DFT results

Compound & Symmetry & System & Functional & Remark & Result \\
\hline
MoNi$_{20}$Zn$_{2}$B$_{6}$(111) surface & No. 225 & - & RPBE & on (111), next to Ni & RPBE energy barrier for H$_{2}$ dissociation from the molecularly adsorbed state 0.22 eV; RPBE transition-state energy for H$_{2}$ dissociation -0.15 eV; DFT-RPBE energy of side-by-side H$_{2}$ dissociation products -0.52 eV \\
Fe$_{2}$Ga(01$\bar{1}$1) surface & No. 164 & - & RPBE & on (01−11), next to Fe & RPBE energy barrier for H$_{2}$ dissociation from the molecularly adsorbed state 0.04 eV; RPBE transition-state energy for H$_{2}$ dissociation -0.08 eV; DFT-RPBE energy of side-by-side H$_{2}$ dissociation products -0.39 eV \\
CoRhGe$_{2}$(101) surface & No. 31 & - & RPBE & on the first side of (101), nearest to Co & RPBE energy barrier for H$_{2}$ dissociation from the molecularly adsorbed state 0.05 eV; DFT-RPBE energy of side-by-side H$_{2}$ dissociation products -0.13 eV \\
Co2NiGe3 & Pnma & (011) surface & RPBE & on (011), next to Co & RPBE energy barrier for H$_{2}$ dissociation from the molecularly adsorbed state 0.08 eV; DFT-RPBE energy of side-by-side H$_{2}$ dissociation products -0.07 eV \\